{"formula": "K2 O4 Sn1 Zn1", "sg": "I-4, no. 82", "xc": "DFT-r2SCAN", "V/N [Å^3/atom]": 16}
{"formula": "Ir2 O6 Rh1", "sg": "P321, no. 150", "xc": "DFT-r2SCAN", "D(EF) with spin-orbit interaction [per eV per atom]": 0.47, "cohesive energy including spin-orbit coupling [eV per atom]": 4.80}
{"formula": "Sc4Rh5Ga", "sg": "P4/mmm", "xc": "DFT-r2SCAN", "reflectance at a wavelength of 450 nm [%]": 33, "reflectance at a wavelength of 550 nm [%]": 45, "reflectance at a wavelength of 633 nm [%]": 52, "reflectance at a wavelength of 650 nm [%]": 53}
{"formula": "VFe2Rh5", "sg": "Pbam", "xc": "DFT-r2SCAN", "heat of formation [eV per atom]": -0.2}
{"formula": "Ba2 Cu1 Ga3 Sn4", "sg": "P-4m2, no. 115", "xc": "DFT-r2SCAN", "reflectance at a wavelength of 450 nm [%]": 58, "reflectance at a wavelength of 550 nm [%]": 58, "reflectance at a wavelength of 633 nm [%]": 58, "reflectance at a wavelength of 650 nm [%]": 58}
{"formula": "RbNaIn2Br8", "sg": "I-4m2", "xc": "r2SCAN+rVV10 shifted to the HSE06 gap", "energy at which direct absorption first reaches 1 per micrometre [eV]": 4.10, "calculated absorption threshold measured from the band-gap energy [eV]": 0.03, "energy at which direct absorption first reaches 10 per micrometre [eV]": 4.64, "α_dir(589 nm) [per μm]": 0.00, "η_max of an ideal 0.5 μm thick solar cell (direct transitions only) [%]": 0.0}
{"formula": "RbKNa2Br4", "sg": "P2/m", "xc": "r2SCAN+rVV10", "density of states effective mass for electrons [m_0]": 0.36, "CB effective density of states at 300 K [cm⁻³]": 5.4e+18, "energy separation to the next conduction band [eV]": 1.38, "hole mass [m_0]": 3.3, "hole density-of-states effective mass [m_0]": 4.3, "valence band effective density of states Nv at 300 K [cm⁻³]": 2.2e+20}
{"formula": "CeZnAsN", "sg": "R-3m", "xc": "DFT-r2SCAN", "density of states effective mass for electrons [m_0]": 3.5, "CB effective density of states at 300 K [cm⁻³]": 1.6e+20, "energy separation to the next conduction band [eV]": 0.16, "hole mass [m_0]": 0.96, "hole density-of-states effective mass [m_0]": 2.4, "valence band effective density of states Nv at 300 K [cm⁻³]": 9.1e+19}